Q: What does r2SCAN give for grain-boundary S in fcc Cu (Σ7 twist, (111) plane) (solute coverage of one atom per 1.16 nm²) (remark: only its sign was checked against measurements)?
A: The Rice-Wang change in the work of separation per solute atom (negative if embrittling) (solute at its most stable site on either fracture surface) is -1.69 eV and the change in the work of separation per area (solute at its most stable site on either fracture surface) is -0.23 J/m².

Task: estimate the r2SCAN result for Co impurity at the (11-21) symmetric tilt boundary with [1-100] tilt axis in hexagonal close-packed Ru (solute coverage of one atom per 0.84 nm²) (remark: only its sign was checked against measurements; the host has moments that may be an artifact).
Answer: Rice-Wang change in the work of separation per solute atom (negative if embrittling) (solute at its most stable site on either fracture surface) -0.53 eV and change in the work of separation per area (solute at its most stable site on either fracture surface) -0.10 J/m²

Task: estimate the r2SCAN result for Ag at the (530)[001] Σ17 symmetric tilt GB in bcc Mo (solute coverage of one atom per 0.87 nm²) (remark: only its sign was checked against measurements).
Answer: Rice-Wang change in the work of separation per solute atom (negative if embrittling) (solute left where the cleavage finds it) -0.64 eV and change in the work of separation per area (solute left where the cleavage finds it) -0.12 J/m²